Computed values

Within LAK with a full core hole on r2SCAN geometries, an O atom (neighbours Ga at 1.80 Å (which has 4 O), Zn at 1.87 Å (4 O), In at 2.20 Å (6 O); 3.53 Å from the defect) at an O vacancy (charge 0; the missing O was bonded to 1 Ga and 2 Zn; nearest metals Zn at 1.8 Å, Zn at 2.4 Å, Ga at 3.5 Å, Zn at 3.6 Å and Zn at 3.6 Å) in amorphous InGaZnO4 (remark: such values missed their lab check; a learned potential made the glass; it may ionize in a larger cell; includes a lasting rearrangement of the glass) is found to have a shift in the O K-edge absorption threshold with respect to the same atom without the defect of -0.35 eV and a shift in the center of gravity of the O K-edge absorption relative to the same atom without the defect of 0.28 eV.